formula, space group, case, functional, remark, result
Ag4Zn2Ga, #65, -, GGA-PBEsol, -, lowest optical phonon at the zone centre (negative if imaginary) 64.61 cm⁻¹
HfSn2S4Se2, #8, (001) in-plane biaxial strain of +1.2%, rVV10, -, lowest optical phonon at the zone centre (negative if imaginary) 42.28 cm⁻¹
Pt4SSe7, #156, -, optB88-vdW, -, density of states within about 0.4 eV of the Fermi level 0.225 states/eV per atom
InGa2AlP4, #156, -, PBEsol+SOC, -, calculated smallest direct gap 0.961 eV
Cu2In4SbAsTe4, #21, -, r²SCAN+SOC, -, formation energy -0.34 eV per atom
YInSe2, #166, -, GGA-PBEsol, -, volume 27.2 Å³ per atom
Cs5HBr3F, #8, -, GGA-PBEsol, -, mean electronic relative permittivity 2.735; long-wavelength refractive index (mean over directions) 1.654
Cs2NaP, #194, -, GGA-PBEsol, -, bulk modulus 9 GPa
Nb2ZrC3, #71, -, GGA-PBEsol, -, electron-phonon coupling constant λ 0.628; electrons' mean free path at 300 K 5.132 nm
BaCaS2, R-3m, -, N12-SX, -, calculated band gap 3.17 eV
Ca3La3Rh3Pd2Pt, #5, -, r²SCAN, -, density of states within about 0.4 eV of the Fermi level 0.342 states/eV per atom; highest zone-centre vibration of the computed cell 190.9 cm⁻¹; energy of mixing from CaLaRhPt and CaLaRhPd in the Amm2 structure -1.260 meV/atom
RhPdZnGa, #99, -, GGA-PBEsol, -, "elastic constant C13 165.0 GPa; elastic constant C33 228.2 GPa; elastic constant C44 88.06 GPa; Drude plasma energy (mean over directions) 5.360 eV; Drude plasma energy (in the basal plane) 5.681 eV; resistivity times mean free path, ρλ (mean over directions) 13.29 10⁻¹⁶ Ω m²"
Ti6Ge2Si, #189, -, r²SCAN, -, density of states within about 0.2 eV of the Fermi level 0.498 states/eV per atom
Na2CuAg3Cl6, #5, -, PET-OMat-S (machine-learned potential), -, volume 26.8 Å³ per atom
MgCN2, #122, -, PET-OMat-S (machine-learned potential), -, volume 14.3 Å³ per atom
Mg2Zn2STe3, #25, -, r²SCAN+D4+SOC, doubtful, hole mass (harmonic mean over directions) 0.349 m_e